| formula | space group | system | functional | remark | result |
|---|---|---|---|---|---|
| GaS | - | substitutional As impurity at the S site in a sheet, +1.2% in-plane biaxial strain, 25% As doping | GGA-PBE | doubtful | vacuum work function 5.68 eV |
| RuCuAl4 | I422 | - | r²SCAN+SOC | - | density of states within about 0.2 eV of the Fermi energy 0.461 states/eV per atom |
| (100) ordered Ta0.5Nb0.5C surface | C2/m | 15.7 Å thick film | GGA-PBE | - | average nearest-neighbour interatomic distance 2.176 Å; film thickness (nucleus to nucleus) 13.54 Å; minimum distance between any two atoms 2.064 Å |
| HfSn3Te8 | - | sheet | DFT-LDA | - | vacuum work function 5.53 eV |
| CsPbICl2 | P4/mmm | - | PBE+D3(BJ) | - | me* 0.18 m_e |
| (0001) corundum-type Ti2O3 surface | R-3c | 4.7 Å thick film | GGA-PBE | - | average nearest-neighbour interatomic distance 1.881 Å; film thickness (nucleus to nucleus) 2.762 Å; minimum distance between any two atoms 1.844 Å |
| HgCd2S2Se | P3m1 | substitutional In impurity at the Cd site (next to 3 S and 1 Se), 25% In substitution | HSE06+D3(BJ) | - | calculated energy gap between occupied and unoccupied states 0.000 eV |
| RhPtAl2 | P4/mmm | - | GGA-PBE | - | unit-cell edge length a 3.122 Å; lattice parameter c 5.804 Å; calculated density 10.33 g/cm3; average nearest-neighbour interatomic distance 2.632 Å; minimum distance between any two atoms 2.621 Å |